DFT results

formula & space group & system & theory & surface energy σ [J/m²] \\
\hline
Ta3V7Si6 (tantalum vanadium silicide) & No. 189 & (0001) surface plane & r²SCAN & 2.32 \\